{"compound": "TaWSe4", "space_group": "P-6m2", "system": "As-on-Se substitution (AsSe) (next to 3 W), 1/16 substitution", "method": "vdW-DF2", "remark": "doubtful: it includes the strain energy of another functional's geometry", "substitution energy E_sub [eV]": 1.53}
{"compound": "Ge3N4", "space_group": "I-43d", "system": "O substituting for N, 1 in 16", "method": "MACE-MPA-0 (machine-learned potential)", "substitution energy E_sub [eV]": -1.95}